{"formula": "a-SiO2 (4.1 OH/nm²)", "case": "reaction O-H* + Ru(EtCp)(NC4H4) → O-Ru(EtCp)* + pyrrole (Ru(EtCp)(NC4H4) = (ethylcyclopentadienyl)(pyrrolyl)ruthenium), 1.45 nm² surface unit cell", "xc": "r2SCAN+rVV10", "remark": "one patch of a glass that a learned potential made; the slab has a lower form", "length of the new Ru-O bond in the product [Å]": 1.99}
{"formula": "amorphous WO3 with 4.1 OH per nm² (a model of tungsten's native oxide)", "case": "reaction O-H* + Ru(EtCp)2 → O-Ru(EtCp)* + EtCpH (Ru(EtCp)2 = bis(ethylcyclopentadienyl)ruthenium), 1.46 nm² cell", "xc": "r2SCAN+rVV10", "remark": "one patch of a glass that a learned potential made", "length of the new Ru-O bond in the product [Å]": 2.03}
{"formula": "Cu2O(100) with 5.6 bridging OH per nm² (a model of copper's native oxide)", "case": "reaction O-H* + Ru(EtCp)2 → O-Ru(EtCp)* + EtCpH (Ru(EtCp)2 = bis(ethylcyclopentadienyl)ruthenium), 1.43 nm² cell", "xc": "r2SCAN+rVV10", "length of the new Ru-O bond in the product [Å]": 1.96}
{"formula": "a-Ta2O5 (4.7 OH/nm²)", "case": "reaction RuCp2 → Ru(C5H5)* + C5H5* (RuCp2 = bis(cyclopentadienyl)ruthenium), 1.27 nm² surface unit cell", "xc": "r2SCAN+rVV10", "remark": "one patch of a glass that a learned potential made; the slab has a lower form", "length of the new Ru-O bond in the product [Å]": 2.17, "length of the new C-Ta bond in the product [Å]": 2.42}
{"formula": "a-HfO2 (6.7 OH/nm²)", "case": "reaction Ru(EtCp)2 → Ru(EtCp)* + EtCp* (Ru(EtCp)2 = bis(ethylcyclopentadienyl)ruthenium), 1.19 nm² surface unit cell", "xc": "r2SCAN+rVV10", "remark": "one patch of a glass that a learned potential made", "length of the new Ru-O bond in the product [Å]": 2.20, "length of the new C-Hf bond in the product [Å]": 2.42}